Computed values

Formula; Space group; Case; experiment; Theory; Result
FeCoAs4; P2/m, No. 10; -; -; DFT (PBEsol); "lattice parameter along the a axis 5.177 Å; b-axis lattice constant 2.922 Å; c lattice constant 5.874 Å"
Rh5Sn; Cmmm, No. 65; -; -; r2SCAN meta-GGA; "lattice parameter along the a axis 3.873 Å; b-axis lattice constant 11.65 Å; c lattice constant 3.892 Å"
Zr3O; R-3c, No. 167; Cl-for-O substitution (Cl_{O}), on 1 of 8 sublattice sites; -; r2SCAN meta-GGA; "lattice parameter along the a axis 5.696 Å; c lattice constant 15.75 Å; mean dopant-site bond length (CN = 6) 2.458 Å; relative variation of the volume per atom 2.421 %"
ScNbN2; P63/mmc; -; a = 3.063, c = 10.57 Å (ScMN2-type (inverse MAX phase), powder X-ray diffraction); r2SCAN meta-GGA; "lattice parameter along the a axis 3.068 Å; c lattice constant 10.59 Å; crystallographic density Dx 6.379 g/cm³; mean NN distance 2.207 Å; minimum atomic pair distance r_min 2.202 Å"